Relaxed structures from a DFT study of these cases:
- an N vacancy with added 2 H near the interface of Al2SiO5 on GaN(0001)
- an N vacancy near the interface of Al2SiO5 on GaN(0001)

They can include metastable forms and reference structures, such as a clean host or a free molecule. Learned potentials proposed many of the starting structures, and made any amorphous part.

A periodic cell (Al30Ga75H6N74O76Si15, charge +2, net moment 1 μB), relaxed in r2SCAN:
276
Lattice="11.4785 0 0 -0.4415 11.47 0 0.5053 -0.5656 23.5528" pbc="T T T"
N 3.585 0.932 0.033
N 0.991 10.145 0.036
N 0.465 1.671 0.059
N 2.692 3.971 0.085
N 8.068 5.562 0.077
N 10.276 7.856 0.06
N 7.232 8.614 0.054
N 9.376 10.879 0.08
Ga 8.457 0.732 0.502
Ga 5.381 1.503 0.494
Ga 7.567 3.744 0.546
Ga 3.632 7.54 0.54
Ga 10.682 3.013 0.642
Ga 4.504 4.526 0.573
Ga 1.41 5.305 0.62
Ga 9.87 6.015 0.602
Ga 6.691 6.834 0.626
Ga 0.578 8.341 0.649
Ga 5.844 9.841 0.568
Ga 2.811 10.564 0.589
Ga 2.24 2.201 0.683
Ga 8.934 9.089 0.723
Ga -0.336 11.385 0.71
N 8.466 0.696 2.487
N 5.392 1.455 2.484
N 7.592 3.751 2.517
N 4.507 4.511 2.549
N 3.612 7.572 2.541
N 5.841 9.889 2.538
N 2.286 2.203 2.616
N 10.68 2.991 2.591
N 1.418 5.31 2.576
N 9.818 6.05 2.567
N 6.717 6.819 2.587
N 0.556 8.344 2.588
N 8.941 9.109 2.644
N 2.753 10.628 2.56
N -0.352 11.384 2.632
Ga 5.828 3.242 3.149
Ga 6.711 0.194 3.162
Ga 3.639 0.936 3.183
Ga 0.514 1.709 3.225
Ga 8.901 2.478 3.164
Ga 2.745 4.017 3.168
Ga 11.135 4.779 3.198
Ga 8.041 5.536 3.173
Ga 4.942 6.299 3.165
Ga 1.878 7.075 3.223
Ga 10.269 7.825 3.222
Ga 7.152 8.601 3.2
Ga 4.075 9.349 3.17
Ga 0.998 10.124 3.224
Ga 9.345 10.906 3.217
N 6.715 0.187 5.14
N 8.908 2.473 5.132
N 5.826 3.244 5.122
N 2.737 4.019 5.135
N 8.04 5.534 5.142
N 4.942 6.304 5.135
N 3.622 0.949 5.167
N 0.515 1.705 5.179
N 11.135 4.772 5.152
N 1.864 7.082 5.179
N 10.265 7.84 5.179
N 7.151 8.603 5.163
N 4.067 9.364 5.152
N 0.986 10.135 5.187
N 9.358 10.899 5.173
Ga 5.398 1.47 5.744
Ga 2.28 2.247 5.736
Ga 11.566 -0.081 5.809
Ga 8.478 0.699 5.783
Ga 10.67 2.994 5.761
Ga 7.589 3.75 5.755
Ga 4.504 4.524 5.751
Ga 1.419 5.292 5.77
Ga 9.809 6.048 5.762
Ga 6.704 6.809 5.758
Ga 3.639 7.578 5.788
Ga 0.55 8.355 5.815
Ga 8.919 9.107 5.782
Ga 5.826 9.871 5.784
Ga 2.751 10.626 5.793
N 5.381 1.469 7.733
N 2.251 2.266 7.717
N 10.673 2.993 7.722
N 7.582 3.738 7.726
N 4.496 4.519 7.72
N 1.419 5.301 7.727
N 9.82 6.048 7.714
N 6.699 6.804 7.722
N 8.924 9.099 7.747
N 11.564 -0.089 7.791
N 8.484 0.69 7.75
N 3.642 7.58 7.75
N 0.568 8.382 7.783
N 5.821 9.868 7.759
N 2.752 10.651 7.819
Ga 3.593 1.006 8.191
Ga 6.712 0.186 8.331
Ga 0.489 1.712 8.346
Ga 11.14 4.772 8.335
Ga 8.045 5.54 8.298
Ga 10.271 7.83 8.341
Ga 8.921 2.482 8.353
Ga 5.809 3.26 8.354
Ga 2.737 4.05 8.354
Ga 4.943 6.288 8.39
Ga 1.882 7.073 8.372
Ga 7.159 8.576 8.355
Ga 4.071 9.336 8.431
Ga 9.345 10.867 8.406
Ga 0.988 10.155 8.463
H 3.443 1.376 9.998
N 8.063 5.532 10.233
N 6.722 0.177 10.286
N 0.482 1.691 10.322
N 8.938 2.484 10.328
N 5.774 3.208 10.32
N 2.732 4.057 10.341
N 11.161 4.753 10.294
N 1.896 7.063 10.311
N 10.311 7.805 10.283
N 7.165 8.549 10.318
N 4.951 6.228 10.36
N 4.099 9.256 10.411
N 9.324 10.845 10.398
N 1.016 10.189 10.511
Ga 2.19 2.323 10.832
Ga 7.588 3.783 10.846
Ga 9.824 6.033 10.844
Ga 6.721 6.757 10.906
Ga 0.572 8.313 10.926
Ga 5.886 9.839 10.89
Ga 11.495 -0.066 11.046
Ga 8.482 0.713 10.952
Ga 5.498 1.425 11.001
Ga 10.681 3.018 10.967
Ga 1.403 5.332 10.96
Ga 8.938 9.002 11.005
Ga 4.493 4.492 11.064
Ga 3.638 7.453 11.113
Ga 2.838 10.455 11.229
H 9.05 8.629 12.482
O 2.269 2.002 12.651
O 7.575 3.818 12.691
O 9.799 5.66 12.688
O 6.835 6.391 12.695
O 0.938 8.191 12.725
O 5.793 10.247 12.692
O 8.332 1.047 12.825
O 5.485 1.783 12.818
O 11.086 0.357 12.89
O 11.132 3.137 12.864
O 4.146 4.101 12.925
O 1.18 5.438 12.861
O 3.562 7.017 12.89
H 4.487 10.091 12.947
O 3.426 10.011 13.092
Al 7.15 2.265 13.431
Al 0.634 1.745 13.488
Al 11.135 4.812 13.498
Al 8.206 5.419 13.502
Al 3.87 2.197 13.592
Al 2.164 6.601 13.821
Al 9.51 0.162 13.883
O 8.098 10.073 13.944
Si 0.526 8.789 14.163
Si 6.449 10.038 14.171
Al 6.352 6.988 14.324
O 1.327 10.178 14.406
O 3.524 0.757 14.491
Si 4.265 4.703 14.469
O 10.472 8.909 14.454
Si 2.87 10.673 14.513
O 8.135 7.008 14.627
O 5.944 8.602 14.668
O 5.559 5.529 14.849
Al 8.826 8.614 14.842
O 8.791 4.447 14.851
O 0.883 1.707 15.148
O 7.103 2.388 15.092
O 4.041 3.182 15.137
O 2.952 5.481 15.117
O 1.137 7.518 15.056
O 6.435 -0.31 15.191
O 11.209 5.23 15.267
O 9.744 0.762 15.45
Si 9.774 4.739 16.029
O 3.536 10.237 15.956
Al 0.085 6.747 16.445
O 8.557 9.306 16.362
Al 1.068 0.842 16.577
Si 6.674 2.449 16.593
Al 5.627 -0.342 16.731
Al 3.616 2.45 16.825
O 5.297 1.542 16.855
O 10.121 3.356 16.851
O 9.697 6.105 16.945
O 0.774 10.597 16.876
Al 9.493 1.365 17.012
O 1.791 3.518 17.016
Al 2.786 5.08 17.01
O 6.629 3.911 17.215
O 2.702 0.995 17.291
O 11.137 8.182 17.343
O 1.456 6.207 17.431
O 7.769 1.598 17.521
Al 2.649 10.664 17.493
Al 0.24 3.251 17.737
O 3.879 6.635 17.697
O 6.7 6.797 17.705
O 4.038 3.936 17.756
Si 8.133 9.725 17.812
O 6.516 10.161 17.772
O 11.32 1.398 17.877
Si 0.369 9.437 17.96
O 9.367 -0.264 18.21
Al 8.419 6.734 18.222
O 1.999 9.074 18.228
O 4.208 10.862 18.287
Si 5.319 6.926 18.519
Al 2.407 7.35 18.472
Al 5.6 4.119 18.605
O 8.453 8.456 18.771
O 11.304 4.127 19.172
O 11.214 10.196 19.198
Al 10.735 0.158 19.262
O 8.804 5.309 19.26
O 4.968 8.331 19.265
Al 5.446 10.085 19.258
Al 7.541 1.731 19.396
O 9.165 2.544 19.419
O 5.396 5.618 19.549
O 6.202 2.825 19.628
Si 9.742 4.093 19.665
O 7.1 0.079 19.975
O 2.057 6.967 20.065
O 10.672 0.907 20.908
O 5.353 10.033 21.108
O 1.735 -0.367 21.286
O 7.665 1.986 21.339
O 1.41 2.572 21.298
O 10.102 3.814 21.291
O 2.324 4.731 21.309
O 9.379 7.308 21.291
O 8.046 9.858 21.346
O 4.607 2.615 21.41
O 6.349 7.511 21.35
O 0.229 8.652 21.447
O 2.93 9.057 21.36
Si 6.236 2.941 21.515
O 6.689 4.485 21.496
Al 5.669 5.887 21.509
O 0.265 6.024 21.468
Si 2.422 6.357 21.504
O 4.051 6.689 21.504
Si 6.763 10.807 21.495
Al 9.432 2.143 21.555
Al 0.452 4.238 21.562
Al 4.604 8.447 21.55
Al 7.927 8.143 21.709
Al 0.828 0.996 21.755
Al 3.046 3.208 21.788
Si 1.515 9.598 21.809
Si 10.865 7.321 21.852
H 4.042 0.366 22.564
H 8.532 5.01 22.609
H 9.882 10.235 22.613
N 7.181 -0.334 23.265
N 9.461 1.939 23.442
N 6.311 2.699 23.418
N 2.311 6.53 23.372
N 11.685 4.176 23.509
N 5.471 5.726 23.533
N 4.625 8.745 23.508

A periodic cell (Al30Ga75H6N74O76Si15, net moment 1 μB), relaxed in r2SCAN:
276
Lattice="11.4785 0 0 -0.4415 11.47 0 0.5053 -0.5656 23.5528" pbc="T T T"
N 3.592 0.932 0.019
N 0.47 1.672 0.048
N 7.241 8.614 0.041
N 0.999 10.145 0.027
N 2.697 3.974 0.075
N 8.076 5.564 0.068
N 10.284 7.857 0.055
N 9.385 10.88 0.069
Ga 8.467 0.734 0.5
Ga 5.388 1.506 0.491
Ga 7.573 3.745 0.543
Ga 3.641 7.543 0.542
Ga 10.688 3.013 0.641
Ga 4.509 4.529 0.572
Ga 1.417 5.305 0.623
Ga 9.877 6.015 0.606
Ga 6.698 6.835 0.625
Ga 5.851 9.839 0.564
Ga 2.821 10.564 0.586
Ga 2.247 2.201 0.678
Ga 0.587 8.342 0.65
Ga 8.94 9.09 0.721
Ga -0.328 11.386 0.708
N 8.477 0.697 2.474
N 5.402 1.456 2.467
N 7.6 3.752 2.505
N 4.512 4.513 2.537
N 3.619 7.571 2.532
N 5.849 9.886 2.524
N 2.761 10.627 2.545
N 2.293 2.204 2.6
N 10.687 2.993 2.582
N 1.425 5.31 2.569
N 9.826 6.051 2.562
N 6.724 6.819 2.579
N 0.564 8.344 2.582
N 8.949 9.109 2.635
N -0.343 11.385 2.622
Ga 5.834 3.243 3.148
Ga 6.721 0.192 3.159
Ga 3.647 0.935 3.182
Ga 0.523 1.71 3.231
Ga 8.909 2.478 3.17
Ga 2.752 4.015 3.176
Ga 11.142 4.779 3.208
Ga 8.047 5.535 3.18
Ga 4.947 6.298 3.173
Ga 1.886 7.074 3.231
Ga 10.277 7.826 3.23
Ga 7.159 8.601 3.207
Ga 4.082 9.35 3.177
Ga 1.008 10.127 3.231
Ga 9.355 10.906 3.223
N 6.73 0.181 5.114
N 3.634 0.948 5.137
N 8.916 2.473 5.125
N 5.833 3.248 5.101
N 2.743 4.017 5.125
N 8.048 5.533 5.137
N 4.947 6.302 5.131
N 4.075 9.363 5.141
N 0.523 1.706 5.167
N 11.141 4.773 5.151
N 1.872 7.079 5.175
N 10.273 7.84 5.176
N 7.16 8.6 5.157
N 0.996 10.137 5.178
N 9.369 10.899 5.166
Ga 5.409 1.466 5.738
Ga 11.578 -0.076 5.824
Ga 8.485 0.696 5.792
Ga 2.297 2.237 5.758
Ga 10.68 2.99 5.776
Ga 7.59 3.746 5.767
Ga 4.508 4.517 5.766
Ga 1.429 5.287 5.787
Ga 9.816 6.048 5.777
Ga 6.709 6.806 5.769
Ga 3.646 7.581 5.801
Ga 0.561 8.359 5.827
Ga 8.928 9.109 5.795
Ga 5.833 9.873 5.793
Ga 2.763 10.637 5.814
N 8.502 0.687 7.741
N 5.423 1.465 7.672
N 2.271 2.247 7.693
N 10.678 2.994 7.723
N 7.582 3.737 7.722
N 4.495 4.508 7.72
N 1.423 5.296 7.733
N 9.821 6.051 7.721
N 6.701 6.798 7.719
N 3.649 7.578 7.748
N 8.934 9.1 7.748
N 5.831 9.864 7.748
N 11.575 -0.082 7.787
N 0.576 8.382 7.779
N 2.764 10.646 7.789
Ga 3.656 0.996 8.319
Ga 8.043 5.531 8.313
Ga 6.723 0.189 8.355
Ga 0.513 1.719 8.373
Ga 8.922 2.48 8.364
Ga 5.803 3.229 8.377
Ga 2.733 4.015 8.375
Ga 11.142 4.77 8.352
Ga 4.94 6.276 8.4
Ga 1.889 7.073 8.384
Ga 10.284 7.836 8.361
Ga 7.163 8.574 8.361
Ga 9.362 10.873 8.425
Ga 4.073 9.344 8.455
Ga 1.011 10.168 8.482
H 3.044 1.351 9.896
N 8.05 5.511 10.243
N 6.788 0.147 10.283
N 0.383 1.724 10.342
N 8.898 2.493 10.326
N 5.73 3.136 10.322
N 11.143 4.765 10.307
N 1.897 7.068 10.316
N 10.332 7.815 10.298
N 7.18 8.524 10.312
N 2.694 4.036 10.352
N 4.936 6.213 10.359
N 4.1 9.272 10.416
N 9.345 10.841 10.408
N 1.052 10.223 10.489
Ga 7.512 3.747 10.84
Ga 9.811 6.046 10.847
Ga 8.477 0.708 10.949
Ga 2.131 2.273 10.884
Ga 6.706 6.742 10.898
Ga 0.618 8.371 10.925
Ga 5.898 9.833 10.872
Ga 11.52 -0.059 11.043
Ga 5.283 1.197 10.964
Ga 10.621 3.035 10.982
Ga 4.474 4.448 11.032
Ga 1.403 5.332 10.954
Ga 8.945 9.006 11.004
Ga 3.642 7.494 11.108
Ga 2.984 10.765 11.184
H 9.04 8.639 12.487
O 2.197 2.149 12.746
O 7.563 3.817 12.693
O 9.78 5.682 12.698
O 6.825 6.399 12.696
O 0.937 8.174 12.742
O 5.842 10.199 12.683
O 8.332 1.049 12.83
O 5.473 1.786 12.807
O 11.088 0.368 12.913
O 11.057 3.155 12.896
O 4.157 4.117 12.915
O 1.167 5.444 12.863
O 3.571 7.002 12.882
H 4.453 9.972 13.006
O 3.446 9.907 13.18
Al 7.105 2.248 13.396
Al 0.595 1.786 13.518
Al 11.12 4.833 13.487
Al 8.183 5.407 13.489
Al 3.864 2.192 13.562
Al 2.156 6.62 13.791
Al 9.508 0.176 13.875
O 8.115 10.077 13.98
Si 0.536 8.79 14.173
Si 6.458 10.035 14.164
Al 6.345 6.994 14.318
Si 4.261 4.71 14.445
O 1.326 10.177 14.445
O 3.497 0.753 14.48
O 10.484 8.876 14.495
Si 2.881 10.661 14.514
O 8.126 7.007 14.632
O 5.962 8.607 14.708
Al 8.824 8.608 14.843
O 8.755 4.463 14.868
O 5.546 5.542 14.86
O 7.12 2.375 15.075
O 4.041 3.186 15.126
O 2.946 5.484 15.108
O 1.155 7.52 15.072
O 6.435 -0.313 15.188
O 0.817 1.735 15.19
O 11.189 5.245 15.269
O 9.733 0.74 15.46
Si 9.755 4.754 16.025
O 3.537 10.263 15.987
Al 0.091 6.756 16.432
O 8.578 9.264 16.39
Al 1.061 0.833 16.577
Si 6.673 2.445 16.566
Al 5.61 -0.346 16.714
O 5.294 1.542 16.844
Al 3.613 2.454 16.791
O 10.105 3.362 16.845
O 0.773 10.597 16.906
Al 9.486 1.378 16.999
O 1.79 3.529 17.002
Al 2.785 5.082 16.975
O 9.689 6.112 16.955
O 6.627 3.903 17.204
O 2.693 1.008 17.294
O 1.458 6.205 17.427
O 11.152 8.167 17.381
O 7.765 1.602 17.518
Al 2.648 10.679 17.509
Al 11.714 3.252 17.703
O 4.033 3.938 17.742
O 3.882 6.646 17.696
O 6.7 6.797 17.716
Si 8.131 9.717 17.819
O 6.514 10.154 17.772
O 11.31 1.399 17.881
Si 0.373 9.433 17.984
O 9.357 -0.269 18.218
Al 8.421 6.74 18.221
O 2.005 9.079 18.251
O 4.209 10.877 18.305
Si 5.317 6.927 18.52
Al 2.402 7.346 18.465
Al 5.593 4.115 18.586
O 8.439 8.456 18.799
O 11.305 4.125 19.147
O 11.206 10.197 19.215
Al 10.73 0.163 19.252
O 8.806 5.313 19.266
O 4.971 8.331 19.276
Al 5.45 10.089 19.254
Al 7.539 1.735 19.381
O 9.164 2.547 19.42
O 5.391 5.611 19.544
O 6.203 2.831 19.623
Si 9.75 4.095 19.652
O 7.103 0.086 19.974
O 2.062 6.966 20.063
O 10.676 0.91 20.901
O 5.362 10.035 21.105
O 1.741 -0.367 21.279
O 7.668 1.991 21.331
O 1.415 2.573 21.291
O 10.115 3.814 21.278
O 2.329 4.732 21.302
O 9.389 7.313 21.286
O 6.359 7.508 21.34
O 2.938 9.062 21.35
O 8.053 9.862 21.34
O 4.611 2.618 21.401
O 0.241 8.648 21.441
Al 9.435 2.147 21.543
Si 6.241 2.944 21.509
O 6.698 4.487 21.488
Al 5.676 5.887 21.505
O 0.265 6.021 21.46
Si 2.431 6.357 21.5
O 4.059 6.69 21.495
Al 4.613 8.447 21.537
Si 6.77 10.811 21.491
Al 0.457 4.239 21.565
Al 0.831 0.996 21.748
Al 7.935 8.146 21.698
Al 3.05 3.209 21.783
Si 10.873 7.321 21.85
Si 1.524 9.599 21.805
H 4.049 0.365 22.551
H 8.542 5.014 22.6
H 9.889 10.235 22.603
N 7.189 -0.331 23.256
N 9.468 1.941 23.429
N 6.316 2.702 23.407
N 2.317 6.531 23.363
N 11.692 4.177 23.503
N 5.478 5.728 23.521
N 4.632 8.744 23.494

A periodic cell (Al30Ga75H6N74O76Si15, net moment 1 μB), relaxed in r2SCAN:
276
Lattice="11.4785 0 0 -0.4415 11.47 0 0.5053 -0.5656 23.5528" pbc="T T T"
N 3.601 0.931 0.028
N 7.251 8.613 0.044
N 1.01 10.143 0.037
N 0.481 1.67 0.058
N 2.709 3.972 0.084
N 8.087 5.561 0.076
N 10.296 7.854 0.064
N 9.393 10.878 0.075
Ga 8.473 0.733 0.503
Ga 5.397 1.502 0.497
Ga 7.584 3.742 0.547
Ga 3.651 7.541 0.54
Ga 10.697 3.013 0.641
Ga 4.522 4.526 0.579
Ga 1.428 5.305 0.624
Ga 9.889 6.012 0.608
Ga 6.709 6.835 0.626
Ga 5.862 9.838 0.566
Ga 2.832 10.561 0.59
Ga 2.256 2.2 0.685
Ga 0.598 8.339 0.655
Ga 8.949 9.088 0.724
Ga -0.319 11.384 0.711
N 8.481 0.696 2.483
N 5.407 1.455 2.478
N 7.607 3.751 2.513
N 4.524 4.511 2.546
N 3.628 7.571 2.534
N 5.859 9.89 2.531
N 2.301 2.203 2.611
N 10.695 2.992 2.584
N 1.434 5.311 2.572
N 9.835 6.05 2.566
N 6.734 6.822 2.582
N 0.572 8.343 2.586
N 8.957 9.109 2.64
N 2.769 10.626 2.553
N -0.338 11.383 2.627
Ga 6.725 0.196 3.172
Ga 3.654 0.933 3.189
Ga 0.527 1.708 3.231
Ga 8.917 2.478 3.172
Ga 5.843 3.239 3.157
Ga 2.761 4.017 3.174
Ga 11.152 4.778 3.207
Ga 8.056 5.536 3.181
Ga 4.958 6.3 3.173
Ga 1.895 7.075 3.231
Ga 10.285 7.826 3.232
Ga 7.167 8.604 3.21
Ga 4.092 9.349 3.177
Ga 1.013 10.124 3.232
Ga 9.36 10.906 3.228
N 6.725 0.194 5.137
N 8.924 2.473 5.128
N 5.841 3.242 5.117
N 2.753 4.022 5.125
N 8.056 5.536 5.139
N 4.958 6.306 5.132
N 4.084 9.362 5.142
N 3.633 0.945 5.152
N 0.525 1.703 5.17
N 11.151 4.771 5.151
N 1.879 7.083 5.175
N 10.279 7.842 5.179
N 7.165 8.608 5.162
N 0.996 10.133 5.179
N 9.372 10.902 5.174
Ga 2.293 2.247 5.74
Ga 11.583 -0.081 5.831
Ga 8.489 0.701 5.799
Ga 5.4 1.471 5.769
Ga 10.686 2.99 5.777
Ga 7.603 3.749 5.767
Ga 4.521 4.523 5.761
Ga 1.436 5.293 5.782
Ga 9.826 6.048 5.774
Ga 6.72 6.813 5.771
Ga 3.654 7.58 5.801
Ga 0.566 8.357 5.833
Ga 8.934 9.111 5.8
Ga 5.837 9.878 5.801
Ga 2.763 10.621 5.805
N 8.493 0.696 7.749
N 5.365 1.478 7.736
N 2.257 2.272 7.681
N 10.688 2.992 7.727
N 7.601 3.741 7.719
N 4.515 4.521 7.713
N 1.435 5.302 7.728
N 9.841 6.05 7.715
N 6.718 6.812 7.721
N 3.656 7.58 7.747
N 11.583 -0.09 7.8
N 0.582 8.377 7.787
N 8.94 9.105 7.753
N 5.83 9.883 7.758
N 2.758 10.627 7.784
Ga 3.571 0.985 8.237
Ga 8.063 5.543 8.309
Ga 6.709 0.211 8.368
Ga 0.515 1.714 8.371
Ga 8.935 2.483 8.376
Ga 5.828 3.261 8.383
Ga 2.755 4.038 8.352
Ga 11.158 4.77 8.352
Ga 4.958 6.289 8.396
Ga 1.899 7.073 8.394
Ga 10.286 7.834 8.363
Ga 7.165 8.594 8.374
Ga 9.358 10.879 8.431
Ga 4.08 9.34 8.458
Ga 1.013 10.148 8.511
H 3.131 1.134 9.844
N 8.103 5.555 10.232
N 6.718 0.238 10.285
N 0.509 1.695 10.339
N 8.964 2.49 10.335
N 5.857 3.274 10.323
N 2.76 4.033 10.323
N 11.184 4.751 10.304
N 4.972 6.233 10.347
N 1.914 7.05 10.329
N 10.321 7.81 10.297
N 7.168 8.575 10.319
N 4.114 9.241 10.406
N 9.337 10.861 10.409
N 1.024 10.148 10.532
Ga 2.282 2.263 10.828
Ga 7.63 3.806 10.861
Ga 9.854 6.041 10.856
Ga 6.74 6.775 10.885
Ga 5.869 9.889 10.924
Ga 8.463 0.715 10.975
Ga 10.708 3.005 10.977
Ga 4.525 4.487 11.047
Ga 1.441 5.304 10.965
Ga 0.587 8.304 10.956
Ga 8.938 9.02 11.011
Ga 11.529 -0.077 11.051
Ga 5.438 1.484 11.065
Ga 3.675 7.463 11.12
H 4.011 0.4 11.409
Ga 2.873 10.373 11.386
H 9.069 8.669 12.492
O 6.018 10.425 12.624
O 2.291 2.036 12.662
O 7.674 3.848 12.709
O 9.838 5.696 12.707
O 6.862 6.39 12.669
O 0.949 8.14 12.771
O 11.151 0.34 12.909
O 8.453 1.091 12.85
O 5.634 1.869 12.911
O 11.139 3.135 12.879
O 4.165 4.096 12.898
O 1.2 5.42 12.867
O 3.6 6.919 12.871
O 3.351 9.796 13.099
Al 0.682 1.754 13.479
Al 7.266 2.296 13.465
Al 11.154 4.81 13.505
Al 8.238 5.45 13.508
Al 3.95 2.15 13.552
Al 2.172 6.617 13.795
Al 9.574 0.149 13.897
O 8.16 10.081 14.019
Si 6.465 10.077 14.1
Si 0.554 8.784 14.203
Al 6.334 7.001 14.267
O 3.583 0.682 14.398
Si 4.27 4.696 14.429
Si 2.914 10.585 14.417
O 10.496 8.804 14.519
O 1.301 10.187 14.494
O 8.114 7.006 14.631
O 5.957 8.627 14.572
O 5.559 5.535 14.825
O 8.832 4.476 14.859
Al 8.823 8.604 14.861
O 0.911 1.747 15.147
O 7.298 2.358 15.144
O 4.066 3.163 15.106
O 2.961 5.46 15.11
O 1.2 7.519 15.094
O 6.505 -0.319 15.205
O 11.241 5.238 15.285
O 9.854 0.701 15.486
O 3.566 10.224 15.929
Si 9.807 4.749 16.042
Al 0.124 6.758 16.441
O 8.602 9.206 16.431
Al 1.082 0.826 16.539
Si 6.735 2.425 16.596
Al 5.623 -0.376 16.679
O 5.344 1.533 16.825
Al 3.66 2.435 16.774
O 10.14 3.361 16.87
O 0.78 10.598 16.93
Al 9.521 1.335 17.013
O 1.807 3.518 17.026
Al 2.802 5.063 16.976
O 9.719 6.11 16.962
O 2.731 0.988 17.232
O 6.668 3.888 17.222
O 1.483 6.191 17.436
O 11.18 8.156 17.407
Al 2.668 10.653 17.439
O 7.812 1.582 17.561
Al 0.262 3.24 17.738
O 4.067 3.923 17.725
O 3.908 6.632 17.696
O 6.723 6.791 17.73
Si 8.152 9.693 17.847
O 6.54 10.132 17.787
O 11.342 1.388 17.887
Si 0.403 9.425 18.002
O 9.395 -0.294 18.23
Al 8.447 6.738 18.226
O 2.038 9.068 18.234
O 4.223 10.854 18.263
Si 5.336 6.917 18.527
Al 2.429 7.338 18.461
Al 5.615 4.105 18.588
O 8.456 8.441 18.843
O 11.332 4.109 19.19
Al 5.454 10.081 19.243
O 11.242 10.177 19.244
Al 10.77 0.145 19.261
O 8.832 5.312 19.273
O 4.978 8.319 19.287
Al 7.559 1.728 19.404
O 9.182 2.547 19.465
O 6.218 2.824 19.634
O 5.405 5.599 19.551
Si 9.768 4.096 19.676
O 7.114 0.081 19.98
O 2.08 6.966 20.061
O 10.696 0.904 20.908
O 5.368 10.03 21.101
O 1.763 -0.366 21.297
O 1.431 2.569 21.3
O 10.124 3.825 21.305
O 2.343 4.729 21.306
O 9.403 7.301 21.3
O 6.371 7.501 21.346
O 7.675 1.98 21.35
O 4.623 2.612 21.411
O 2.947 9.052 21.361
O 8.062 9.859 21.351
Al 9.449 2.147 21.541
Si 6.252 2.938 21.516
O 6.711 4.481 21.499
Al 5.686 5.879 21.506
O 0.293 6.027 21.47
Si 2.437 6.356 21.5
O 4.069 6.683 21.503
Al 4.624 8.44 21.532
O 0.251 8.649 21.455
Si 6.776 10.805 21.492
Al 0.472 4.237 21.559
Al 7.948 8.14 21.694
Al 0.846 0.994 21.757
Al 3.064 3.208 21.791
Si 1.537 9.597 21.814
Si 10.888 7.319 21.859
H 4.058 0.365 22.56
H 8.554 5.009 22.608
H 9.896 10.235 22.609
N 7.195 -0.335 23.262
N 9.478 1.938 23.433
N 6.326 2.699 23.418
N 2.329 6.53 23.369
N 11.706 4.176 23.506
N 5.489 5.724 23.528
N 4.644 8.743 23.497
